* loss of one I atom from adsorbed SiF$_2$I$_2$ to the surface, forming SiF$_2$I* and I*, on Si-terminated WSi$_2$(112) in the tetragonal phase: optB88-vdW//rev-vdW-DF2 (remark: the same calculation in rev-vdW-DF2 missed its lab check) intrinsic activation energy of the surface step, from the adsorbed reactant 0.19 eV, TS energy vs. gas-phase reactant -0.47 eV
* CH$_2$C(O)CHCCHC* → CCHCCHCO* + CH$_2$* on Ir(111): r2SCAN+rVV10//rev-vdW-DF2 (remark: the same calculation in rev-vdW-DF2 missed its lab check) intrinsic activation energy of the surface step, from the adsorbed reactant 1.37 eV
* SiCl$_3$N(CH$_3$)$_2$_ads → SiCl$_2$N(CH$_3$)$_2$_ads + Cl_ads on silicon-terminated TaSi$_2$(10$\bar{1}$2): RPBE//rev-vdW-DF2 (remark: the reactant is unbound in this method, so this means little) intrinsic activation energy of the surface step, from the adsorbed reactant 0.96 eV
* the reaction SiH3CH3* → CH3* + SiH3* on Si-terminated Mo3Si(110): RPBE//rev-vdW-DF2 intrinsic activation energy of the surface step, from the adsorbed reactant 0.99 eV, TS energy vs. gas-phase reactant 0.24 eV
* the reaction MoO2Cl2* → MoO2Cl* + Cl* on Si-terminated hexagonal MoSi2(10-11): RPBE//rev-vdW-DF2 intrinsic activation energy of the surface step, from the adsorbed reactant 0.28 eV, TS energy vs. gas-phase reactant -1.30 eV
* the reaction CHC* → CH* + C* on Al-terminated RuAl(100): r2SCAN+rVV10//rev-vdW-DF2 (remark: the same calculation in rev-vdW-DF2 missed its lab check) intrinsic activation energy of the surface step, from the adsorbed reactant 1.82 eV
* the reaction CH2NC* → CH2* + CN* on Si-terminated MnP-type RhSi(011) (axes b < a < c): r2SCAN+rVV10//rev-vdW-DF2 (remark: the same calculation in rev-vdW-DF2 missed its lab check) intrinsic activation energy of the surface step, from the adsorbed reactant 1.31 eV
* CH$_3$C(C)CHC(C)CH$_2$(a) → CH$_3$C(C)CHC(C)CH(a) + H(a) on the Ru(0001) facet: RPBE//rev-vdW-DF2 intrinsic activation energy of the surface step, from the adsorbed reactant 0.83 eV
* CH$_3$C(O)CHC(CH$_2$)O* → CH$_3$CCHC(CH$_2$)O* + O* on Co/Si-terminated CoSi(100): r2SCAN+rVV10//rev-vdW-DF2 (remark: the same calculation in rev-vdW-DF2 missed its lab check; the slab's lower magnetic state isn't used) intrinsic activation energy of the surface step, from the adsorbed reactant 1.43 eV
* the reaction SiCl2(CH3)2* → SiCl(CH3)2* + Cl* on Cu(111): optB88-vdW//rev-vdW-DF2 (remark: the same calculation in rev-vdW-DF2 missed its lab check) intrinsic activation energy of the surface step, from the adsorbed reactant 0.92 eV, TS energy vs. gas-phase reactant 0.39 eV
* dissociation of cyclo[C(CH$_2$CH$_3$)CH$_2$CH$_2$CH$_2$CH]* into cyclo[C(CH$_2$CH$_3$)CH$_2$CH$_2$CHCH]* and H* on the Ru/Si-terminated (110) slab of CsCl-type RuSi: optB88-vdW//rev-vdW-DF2 (remark: the same calculation in rev-vdW-DF2 missed its lab check) intrinsic activation energy of the surface step, from the adsorbed reactant 0.97 eV, TS energy vs. gas-phase reactant 0.06 eV
* MoF$_3$(a) → MoF$_2$(a) + F(a) on the Mo(321) facet: optB88-vdW//rev-vdW-DF2 (remark: the same calculation in rev-vdW-DF2 missed its lab check) intrinsic activation energy of the surface step, from the adsorbed reactant 0.10 eV
* reaction cyclo[CH(SiCl)CHCHCHCH]* → (Cp)* + SiCl* on Si-terminated ZrSi2(021) (axes c < a < b): RPBE//rev-vdW-DF2 intrinsic activation energy of the surface step, from the adsorbed reactant 0.26 eV
* the reaction CH3NH2* → CH2NH2* + H* on Si-terminated C54-TiSi2(111): RPBE//rev-vdW-DF2 (remark: the barrier may be too low, as DFT didn't follow the whole path) intrinsic activation energy of the surface step, from the adsorbed reactant 1.46 eV, TS energy vs. gas-phase reactant 1.23 eV
* RhCl(PF₃)* → Rh(PF₃)* + Cl* on Rh(111): optB88-vdW//rev-vdW-DF2 (remark: the same calculation in rev-vdW-DF2 missed its lab check) intrinsic activation energy of the surface step, from the adsorbed reactant 0.39 eV
* Al(CH$_3$O)I_ads → Al(CH$_3$O)_ads + I_ads on aluminum-terminated Al$_3$Ta(110): r2SCAN+rVV10//rev-vdW-DF2 (remark: the same calculation in rev-vdW-DF2 missed its lab check; the surface itself rearranges) intrinsic activation energy of the surface step, from the adsorbed reactant 1.02 eV
* the reaction HCHO* → HCO* + H* on Si-terminated PtSi(011) (axes b < a < c): RPBE//rev-vdW-DF2 intrinsic activation energy of the surface step, from the adsorbed reactant 1.54 eV, TS energy vs. gas-phase reactant 0.03 eV
* the reaction Al(CH3)3* → Al(CH3)2* + CH3* on Al/Sc-terminated Al3Sc(111) precovered with 10.3 Sc per nm², 1.16 nm² cell: r2SCAN+rVV10//rev-vdW-DF2 (remark: the same calculation in rev-vdW-DF2 missed its lab check on clean surfaces' barriers; the surface itself rearranges; may include the slab's own magnetism; the program warned about an electronic state; the barrier may be too high, as the path starts above the reactants' lowest state) intrinsic activation energy of the surface step, from the adsorbed reactant 0.59 eV
* the reaction CHNH* → CH* + NH* on Ni/Si-terminated NiSi(010) (axes b < a < c): r2SCAN+rVV10//rev-vdW-DF2 (remark: the same calculation in rev-vdW-DF2 missed its lab check) intrinsic activation energy of the surface step, from the adsorbed reactant 1.43 eV
* reaction Ni(CH2CCH2)* → Ni* + CH2CCH2* on Ni-terminated δ-Ni2Si(100) (axes b < a < c): rev-vdW-DF2 (remark: this method missed its lab check) intrinsic activation energy of the surface step, from the adsorbed reactant 0.40 eV
* transfer of one hydrogen atom from adsorbed NH$_3$ to the Mo/N-terminated β-Mo$_2$N(001) surface to leave adsorbed NH$_2$: RPBE//rev-vdW-DF2 (remark: the program warned about an electronic state) intrinsic activation energy of the surface step, from the adsorbed reactant 1.24 eV
* CH$_2$CHCH(a) → CHCHCH(a) + H(a) on the Co(0001) facet: optB88-vdW//rev-vdW-DF2 (remark: the same calculation in rev-vdW-DF2 missed its lab check) intrinsic activation energy of the surface step, from the adsorbed reactant 0.44 eV
* the reaction Cu(hfac)2* → Cu(CF3C(O)CC(CF3)O)(hfac)* + H* on Al-terminated θ-CuAl2(001) precovered with 0.5 hfac per nm², 1.83 nm² cell, hfac: hexafluoroacetylacetonate: optB88-vdW//rev-vdW-DF2 (remark: the same calculation in rev-vdW-DF2 missed its lab check on clean surfaces' barriers; an adsorbed state may be short-lived; it may split as it lands; the surface itself rearranges) intrinsic activation energy of the surface step, from the adsorbed reactant 2.43 eV
* the reaction Ni(CH2CHCH2)* → Ni* + CH2CHCH2* on Si-terminated NiSi2(111): rev-vdW-DF2 (remark: this method missed its lab check; the saddle is mainly another motion than the bond's breaking) intrinsic activation energy of the surface step, from the adsorbed reactant 0.88 eV
* the reaction Al(CH3)Br* → AlBr* + CH3* on Al-terminated γ-TiAl(110): r2SCAN+rVV10//rev-vdW-DF2 (remark: the same calculation in rev-vdW-DF2 missed its lab check; the slab's lower magnetic state isn't used) intrinsic activation energy of the surface step, from the adsorbed reactant 0.42 eV
* CH$_2$CH(a) → CH$_2$(a) + CH(a), IrAl(110), Al/Ir termination: r2SCAN+rVV10//rev-vdW-DF2 (remark: the same calculation in rev-vdW-DF2 missed its lab check) intrinsic activation energy of the surface step, from the adsorbed reactant 1.49 eV
* the reaction CHNH2* → CNH2* + H* on Al/Co-terminated CoAl(110): RPBE//rev-vdW-DF2 (remark: the saddle is mainly another motion than the bond's breaking) intrinsic activation energy of the surface step, from the adsorbed reactant 0.19 eV
* N(CH$_3$)$_3$* → CH$_3$N(CH$_2$)CH$_3$* + H* on Al/Ni-terminated NiAl(110): rev-vdW-DF2 (remark: this method missed its lab check) intrinsic activation energy of the surface step, from the adsorbed reactant 1.29 eV, TS energy vs. gas-phase reactant 0.28 eV
* reaction Ti(N(CH3)2)2(NH2)Cl2* → Ti(N(CH3)2)2(HCl)(NH)Cl* on N/Ti-terminated TiN(100): rev-vdW-DF2 (remark: this method missed its lab check; only an estimate, as no saddle converged) intrinsic activation energy of the surface step, from the adsorbed reactant 1.50 eV